Simulation summary

Formula	Space group	Method	Mean atomic volume [A^3/atom]
CrF2NaO	C2/c, monoclinic	r2SCAN meta-GGA	10.9
BaBi2CsGa	Ima2, orthorhombic	r2SCAN+rVV10	40.9